Calculated properties

At the DFT-HSE06 level, a (001)-oriented orthorhombic gadolinium indate surface (film 8.3 angstroms in thickness) shows a net magnetization of 1.4 μB per atom.